SnHf2SiO8 (No. 71) / DFT (LDA) / mean atomic volume 10.9 Å³ per atom
Cs3PS4 (No. 217) / DFT-PBEsol / mean atomic volume 34.5 Å³ per atom
CaRu2GeAs (No. 107), under biaxial strain of +0.5% in the (100) plane / rVV10 / mean atomic volume 19.0 Å³ per atom
InB3P2Sb2 (No. 115) / hybrid DFT (HSE06) / mean atomic volume 17.9 Å³ per atom